{"compound": "Hf2MnRu", "space_group": "Fm-3m", "method": "DFT-r2SCAN", "atomic volume [A^3/atom]": 16.3}
{"compound": "MnGaSi", "space_group": "I4/mmm", "system": "-1% biaxial strain in the (001) plane", "method": "SevenNet-0 (machine-learned potential)", "remark": "doubtful: it relaxed to a cell whose proportions differ from the given one's by over 8%", "atomic volume [A^3/atom]": 13.5}
{"compound": "MnCo2Al4", "space_group": "R-3m", "method": "DFT-r2SCAN", "remark": "not the ground state", "atomic volume [A^3/atom]": 13.2}
{"compound": "SrCo2As2", "space_group": "I4/mmm", "method": "DFT-r2SCAN", "atomic volume [A^3/atom]": 18.1}
{"compound": "CuGaAl", "space_group": "P4/nmm", "method": "MACE-MPA-0 (machine-learned potential)", "atomic volume [A^3/atom]": 16.4}
{"compound": "Si3GeC6", "space_group": "Cm", "method": "DFT-r2SCAN", "atomic volume [A^3/atom]": 10.2}
{"compound": "Sc6IrRuPt4", "space_group": "C2/m", "method": "DFT-PBEsol", "atomic volume [A^3/atom]": 16.9}
{"compound": "ordered Sc0.4Ga0.6N", "space_group": "Imm2", "method": "r2SCAN0", "atomic volume [A^3/atom]": 12.4}
{"compound": "MgScPt", "space_group": "P2_1/m", "method": "DFT-HSE06", "atomic volume [A^3/atom]": 18.7}
{"compound": "TiMoC", "space_group": "R-3m", "method": "HISS", "atomic volume [A^3/atom]": 12.3}
{"compound": "YAlN2", "space_group": "P3m1", "system": "-0.5% biaxial strain in the (10-10) plane", "method": "DFT-PBEsol", "atomic volume [A^3/atom]": 14.0}
{"compound": "Na2AgCl3", "space_group": "Immm", "system": "(001)-plane biaxial strain: +1%", "method": "DFT-r2SCAN", "atomic volume [A^3/atom]": 22.0}
{"compound": "BaAgSO", "space_group": "Pmmm", "method": "DFT-HSE06", "atomic volume [A^3/atom]": 22.1}
{"compound": "SrPd2SnP", "space_group": "I4mm", "method": "r2SCAN-L", "atomic volume [A^3/atom]": 20.9}
{"compound": "BaSrCu3O5", "space_group": "Amm2", "system": "(001)-plane biaxial strain: -1%", "method": "AM05", "atomic volume [A^3/atom]": 13.8}
{"compound": "ScTi2Si2", "space_group": "P4/mbm", "method": "DFT-PBEsol", "atomic volume [A^3/atom]": 15.8}
{"compound": "ordered MgS0.25Se0.75", "space_group": "Pm-3m", "system": "uniaxial strain ε = -1.6% along [110]", "method": "DFT-r2SCAN", "atomic volume [A^3/atom]": 19.5}
{"compound": "Mg5Zn2O7", "space_group": "I4/mmm", "system": "under 5 GPa pressure", "method": "DFT-PBEsol", "atomic volume [A^3/atom]": 9.2}
{"compound": "Cu2HgSiSTeSe2", "space_group": "Cm", "method": "DFT-PBEsol", "atomic volume [A^3/atom]": 22.4}
{"compound": "Mg3PtSi3Ge2", "space_group": "P-62m", "method": "DFT-r2SCAN", "atomic volume [A^3/atom]": 17.1}
{"compound": "BaZnSi2N4", "space_group": "I-4", "method": "DFT-PBEsol", "atomic volume [A^3/atom]": 12.6}
{"compound": "Ti2PdAl3", "space_group": "R-3m", "method": "DFT-r2SCAN", "atomic volume [A^3/atom]": 15.8}
{"compound": "ordered Sn0.625Si0.375", "space_group": "Cm", "method": "GFN1-xTB (tight binding)", "atomic volume [A^3/atom]": 29.0}
{"compound": "Ag6InSn", "space_group": "Fm-3m", "method": "DFT-r2SCAN", "atomic volume [A^3/atom]": 18.6}
{"compound": "InGaBP3", "space_group": "P6_3mc", "system": "(0001)-plane biaxial strain: -3%", "method": "DFT-HSE06", "atomic volume [A^3/atom]": 18.0}
{"compound": "ordered Sn0.5Ge0.5", "space_group": "Imm2", "method": "rev-vdW-DF2", "atomic volume [A^3/atom]": 30.5}
{"compound": "Al3Ru2", "space_group": "P-3m1", "method": "PET-OMat-S (machine-learned potential)", "atomic volume [A^3/atom]": 15.7}
{"compound": "PbCdSe2", "space_group": "R-3m", "system": "+1% uniaxial strain along [0001]", "method": "DFT-r2SCAN", "atomic volume [A^3/atom]": 26.2}
{"compound": "SrCa2S3", "space_group": "P-3m1", "method": "DFT-PBEsol", "atomic volume [A^3/atom]": 23.8}
{"compound": "TaTiMoRh", "space_group": "P4mm", "method": "HSEsol", "atomic volume [A^3/atom]": 15.3}
{"compound": "In2Ga4NP4As", "space_group": "P1", "system": "(100)-plane biaxial strain: -0.5%", "method": "r2SCAN+rVV10", "atomic volume [A^3/atom]": 20.2}
{"compound": "NbWAl", "space_group": "Cmcm", "method": "DFT-HSE06", "atomic volume [A^3/atom]": 16.2}